{"formula": "a-InGaZnO4 at a low density of 5.53 g/cm³", "case": "In atom (neighbours O at 2.12, 2.15 and 2.17 Å; H at 1.78 Å; nearest metal Ga at 3.34 Å; 1.78 Å from the defect) at an O vacancy holding one H (charge 0; as H on metal; the missing O was bonded to 4 In; nearest metals In at 2.1 Å, In at 2.2 Å, In at 2.6 Å, In at 2.7 Å and Ga at 3.6 Å)", "xc": "DFT-r2SCAN", "remark": "not checked against measurements; a learned potential made the glass; this method's Ga and In couplings were 30 to 70% too small in two measured radicals; the isotropic part lacks core polarization; this form is never the stable one in HSE06", "isotropic ¹¹⁵In hyperfine coupling [MHz]": 633, "principal ¹¹⁵In hyperfine value (smallest in size) [MHz]": 567, "principal ¹¹⁵In hyperfine value (middle in size) [MHz]": 567, "principal ¹¹⁵In hyperfine value (largest in size) [MHz]": 766}
{"formula": "the reaction CFO* → CO* + F* on Ru(0001)", "xc": "harmonic transition-state theory on RPBE//rev-vdW-DF2", "log10 of the forward rate constant in s⁻¹ (200 °C)": 8.8, "log10 of the forward rate constant in s⁻¹ (300 °C)": 9.5, "log10 of the forward rate constant in s⁻¹ (400 °C)": 10.0, "log10 of the backward rate constant in s⁻¹ (300 °C, per site at unit coverages)": -1.5}
{"formula": "bare (100) surface of TiN", "case": "ordered monolayer of the phosphonic acid C10H6F17O3P (R-PO(OH)2 → RPO3H* + ½ H2, R = 1H,1H,2H,2H-perfluorodecyl), 3.74 molecules per nm², 2 per cell", "xc": "rev-vdW-DF2", "remark": "this kind of calculation missed its lab check; such changes were mostly too negative", "change in work function on coating [eV]": 1.65}
{"formula": "Si(001)-(2×1):H surface (termination intact outside the sites involved)", "case": "band of the antisymmetric deformation of SiH3 bonded to Ge (mixed with the antisymmetric deformation of SiH3 bonded to Si; 2 modes per cell) at the reacting site after the step Si2H6(g) → SiH3* + SiH3* (at the two atoms of one dimer (bare Si and bare Ge)), 2.4 nm² cell", "xc": "r²SCAN+rVV10", "remark": "not checked against measurements; this method's intensities are noisy on Si and Ge, and weak ones by twofold or more; the product may have lower forms", "infrared intensity (per cell, field normal to the surface) [km/mol]": 5.5}
{"formula": "wz-AlN with V_N at the 180° DW on (10-10)", "case": "the zigzag inversion boundary IDB*, charge +3, one defect per 185 Å² of wall, wall moving held flat", "xc": "r²SCAN on r²SCAN+rVV10 geometries", "remark": "not checked against measurements", "barrier for the same area of wall without the defect [eV]": 6.017}
{"formula": "amorphous-phase ZrSi", "case": "melt-quenched", "xc": "DFT-PBEsol", "remark": "a learned potential made the glass", "density of states at the Fermi level [states/(eV atom)]": 0.54, "energy above the Cmcm crystal [eV/atom]": 0.337}
{"formula": "substitutional S on the Ni site at the NiAl(110)/Ru(0001) coincidence interface", "case": "substituting on the most compressed Ni site, one solute atom per 0.93 nm², matched at 8:15 surface cells, rotated by 30°, Ru strained by -0.2% and -2.2%", "xc": "DFT-r2SCAN", "remark": "not checked against measurements; an idealized interface, with no sites tried inside the Ru", "segregation energy from a substitutional site in bulk NiAl (negative if bound) [eV]": -0.22}
{"formula": "InAuLi2", "sg": "F-43m", "xc": "r²SCAN + spin-orbit coupling", "remark": "not checked against measurements", "ballistic conductance per area (across the (001) plane) [×10¹⁵ S/m²]": 0.750, "ballistic conductance per area (across the (110) plane) [×10¹⁵ S/m²]": 0.737, "ballistic conductance per area (across the (111) plane) [×10¹⁵ S/m²]": 0.755, "ballistic conductance per area (mean over all planes) [×10¹⁵ S/m²]": 0.747}